Compound, Case, Functional, Remark, "N 1s binding energy (referenced to the Fermi level, calibrated to one measured line) [eV]"
pristine Co(0001), "N atom (bonded to H, C and N) of intact adsorbed benzotriazole, coverage 1.19 per nm²", RPBE ΔSCF on r²SCAN+rVV10 geometries, "its lab check passed, but had no case like this", 400.38